Calculations on Ga on Si's site next to a vacancy of C in 4H-SiC (P63mc) (4H polytype, charge 0, spin 1/2, on the hexagonal site of Si and the quasi-cubic site of C, about Cs symmetry, nucleus: C with 4 Si at 1.88 to 1.91 Å, 1.89 Å from the atom with the most spin) with HSE06 yield an isotropic HFCC for ¹³C of 24.3 MHz, a ¹³C anisotropic hyperfine parameter b (A∥ = a + 2b) of 2.26 MHz, a site spin magnetisation (Voronoi-cell integration) of 0.027 electrons, a l = 0 projected spin population in the atom's PAW sphere of 0.004 electrons and an atomic p spin population ρ_p (PAW sphere) of 0.010 electrons.
With r²SCAN on HSE06 geometries, we obtain for a sulfur–vacancy defect pair (SC–VC) in diamond (C) (charge -1, spin 1/2, about D3d symmetry, nucleus: C with 4 C at 1.54 to 1.56 Å, 3.13 Å from the atom with the most spin, mean of 6 alike) (remark: in a test radical the isotropic part was over 25% off the all-electron value) an isotropic HFCC for ¹³C of 8.95 MHz and a ¹³C anisotropic hyperfine parameter b (A∥ = a + 2b) of 2.13 MHz.